Calculated properties

| Compound | Space group | Case | Method | Remark | Result |
|---|---|---|---|---|---|
| Mg3BN3 | P63/m | (0001) surface, 4.5 Å film | WC | - | electron affinity 2.91 eV |
| CdCu2SiS4 | I-42m | Bi-for-Cd substitution, 1 in every 5 substituted | DFT (LDA) | - | theoretical E_LUMO − E_HOMO 0.185 eV |
| Al3Ga2CuY3 | P-62m | (10-10) slab, t_film = 6.0 Å | DFT-PBEsol | - | work function 3.37 eV |
| W3TaSSe7 | Cm | neutral W monovacancy (next to 2 S and 4 Se), 24 atoms per supercell, pure elements as reference | HSE06+D3(BJ) | doubtful: it includes the strain energy of another functional's geometry | E_form 5.52 eV |
| Cu4MgCaSr2P4 | C2/m | - | DFT-PBEsol | doubtful: it relaxed to a cell whose proportions differ from the given one's by over 8% | atomic volume 18.2 Å^3/atom |
| CoRh4V4 | I4/mmm | Pd-for-Rh substitution, 1 in every 12 substituted | DFT-PBEsol | - | ΔE_sub 0.51 eV |
| Cu3AsS4 | P-43m | Ag-for-As substitution, 1 in every 4 substituted | PET-MAD-S 1.6 (machine-learned potential) | - | ΔE_sub 0.70 eV |
| Sn3Ge8C3 | Cm | - | DFT-HSE06 | - | density of electronic states g(E) within roughly 0.4 eV on either side of the Fermi level 0.079 states/eV per atom |
| TaNb3O8 | Immm | (001) surface, 7.0 Å film | optPBE-vdW | doubtful: the cell may not be fully relaxed | work function 4.48 eV |
| Al3Ga2In3As8 | Cm | neutral Al antisite on the In site (site 2 of 3), 48 atoms per supercell, pure elements as reference | DFT (LDA) | doubtful: it includes the strain energy of another functional's geometry | E_form -0.61 eV |
| TaW3S2Se6 | P-6m2 | Sb substituting for Se (site 1 of 3), 1 in 18 | PET-OMAD-S (machine-learned potential) | doubtful: it includes the strain energy of another functional's geometry | ΔE_sub 1.66 eV |
| MgZrPdAg | F-43m | (110) surface, 4.6 Å film | EAM (force field) | - | surface energy γ 1.19 J/m^2 |
| Ba5Mg4In4 | C2/m | - | DFT-r2SCAN | - | atomic volume 35.3 Å^3/atom |
| Rb4AuI2Cl | P2/m | Se substituting for Cl, 1 in 4 | DFT-r2SCAN | - | cell spin magnetic moment 1 Bohr magnetons; maximum local spin moment 0.846 Bohr magnetons |
| PdTeSe | P21/m | (010) slab, t_film = 5.9 Å | HLE17 | - | density of electronic states g(E) within roughly 0.2 eV on either side of the Fermi level 0.410 states/eV per atom |
| Al3RhS6 | R-3 | - | HISS | - | theoretical band gap 2.49 eV |
| Zn2AuLaGe | I4mm | - | DFT-r2SCAN | - | density of electronic states g(E) within roughly 0.2 eV on either side of the Fermi level 0.389 states/eV per atom |
| Sc2CrPt9 | P4/mmm | - | DFT-r2SCAN | - | a 3.949 Å; cell length c 11.89 Å |
| HfZrV4 | F-43m | Ta substituting for Hf, 1 in 4 | DFT-HSE06 | doubtful: the cells may differ in a second way, such as a distortion that only some of them made, so their differences needn't come from the stated change | ΔE_sub -0.73 eV |
| CaAlSiN3 | P21 | (100) surface, 9.8 Å film | DFT (LDA) | - | electron affinity 1.45 eV |
| Al2MgGeN4 | I-42m | (100) slab, t_film = 11.3 Å | DFT (LDA) | doubtful: it includes the strain energy of another functional's geometry | surface energy γ 3.81 J/m^2 |
| Pd3Sr2 | Cmce | (110) slab, t_film = 9.7 Å | DFT-r2SCAN | - | surface energy γ 1.02 J/m^2 |
| Ti5Si3O | P63/mcm | - | PBEsol+DMFT | - | largest persistent d-electron local moment in the paramagnet 0.141 Bohr magnetons; maximum equal-time d-shell moment 1.643 Bohr magnetons |
| BaPtBiO6 | P312 | neutral Cu interstitial, 27-atom cell | DFT-r2SCAN | - | density of electronic states g(E) within roughly 0.4 eV on either side of the Fermi level 0.254 states/eV per atom |